DFT results

Formula, System, Theory, Remark, Result
Si3N4 on the polar faces of Al0.25Ga0.75N, N atom (bonded to 1 H at 1.00 Å and 2 Si at 1.67 to 1.73 Å; bonded to the added H; 3.9 Å into the amorphous Si3N4 from the interface at the N face (000-1) of Al0.25Ga0.75N) at interstitial H (charge +1; 4.7 Å into the amorphous Si3N4 from the interface at the N face (000-1) of Al0.25Ga0.75N) in a stack, PBEsol ΔSCF on HSE06 geometries, atoms' shifts narrowly missed their lab check; one small model of the interface; includes this model's interface dipole, ΔE_B(N 1s) with respect to the mean E_B inside the Al0.25Ga0.75N without the defect 0.35 eV; initial-state contribution to the N 1s core-level shift relative to the mean line position inside defect-free Al0.25Ga0.75N -0.56 eV; core-hole relaxation part of the N 1s chemical shift with respect to the mean line inside the defect-free Al0.25Ga0.75N 0.91 eV
α-cristobalite SiO2(101) with 4.9 single silanols per nm², "N atom (in C9H17HfN2O3; bonded to 2 C and Hf; accepting an H bond from O; one of 2 alike) of the adsorbed product of the step O-Hf(C5H5)(NMe2)2* + O3 → O-Hf(NMe2)2(C5H5O3)* (earlier: HfCp(NMe2)3 binds at O-H and loses NMe2 as HNMe2), coverage 0.61 per nm²", PBEsol ΔSCF on r2SCAN+rVV10 geometries, not checked against measurements; the product may have lower forms, "N 1s core-level shift (CLS) vs. N bonded to 2 C and Hf in gas-phase CpHf(NMe2)3, averaged over 3 such atoms 0.59 eV"
bare monoclinic HfO2(-111), "N atom (in C2H6N; bonded to 2 C, and to Hf of the surface; N-C 1.45 to 1.46 Å, N-surface Hf 2.14 Å) of the adsorbed product of the step Hf(NMe2)3* → Hf(NMe2)2* + NMe2* (earlier: Hf(NMe2)4 dissociates at its bond to NMe2), coverage 0.76 per nm²", HSE06 ΔSCF on r2SCAN+rVV10 geometries, not checked against measurements; the product may have lower forms, N 1s binding energy shift relative to N bonded to 2 C and one Hf in gas-phase TDMAH -0.84 eV